Formula; Symmetry; System; Functional; Remark; Net p spin on the atom (in its PAW sphere) [electrons]
monoclinic zirconium oxide; P21/c; Mo_{Zr}, charge -1, spin 3/2, about C1 symmetry, nucleus: O with 2 Zr at 2.04 to 2.12 Å and 1 Mo at 2.12 Å, 2.12 Å from the atom with the most spin; HSE06; -; 0.010
m-hafnium dioxide; -; Pb_{Hf}, charge -1, spin 1/2, about C1 symmetry, nucleus: O with 2 Hf at 1.99 to 2.08 Å and 1 Pb at 2.16 Å, 2.16 Å from the atom with the most spin; HSE06; this charge is never the stable one; 0.083
HfZrO4; Pc; Al on Hf's site next to N on O's site, polar orthorhombic phase, Hf and Zr in alternate (001) planes, charge +1, spin 1/2, on the O site with 2 Hf and 1 Zr at a mean 2.11 Å, about C1 symmetry, nucleus: O with 2 Zr at 2.03 to 2.15 Å and 1 Hf at 2.09 Å, 2.61 Å from the atom with the most spin; HSE06; -; 0.024